First-principles data

cadmium germanium nitride (I$\bar{4}$2d)
functional: PET-OMAD-S (machine-learned potential)
volume: 13 Å³ per atom

CrMnTi$_{4}$ (Cmmm), 1/1 superlattice
functional: PET-OMat-S (machine-learned potential)
volume: 15 Å³ per atom

In$_{4}$AuAg (P4/nbm), 1/1 superlattice
functional: PBEsol
volume: 22 Å³ per atom

HfIr (P4/mmm)
functional: TPSS
volume: 17 Å³ per atom

CuAu-ordered GaAlN$_{2}$ (P$\bar{4}$m2), 1/1 superlattice
functional: LAK
volume: 11 Å³ per atom

CoPdSi2 (P21)
functional: r2SCAN
volume: 12 Å³ per atom

Al$_{2}$CuCo$_{2}$ (I4mm)
functional: PBEsol
volume: 11 Å³ per atom

Ir$_{3}$Ru$_{3}$V$_{2}$ (R$\bar{3}$m), 2/2 superlattice
functional: PBEsol
volume: 13 Å³ per atom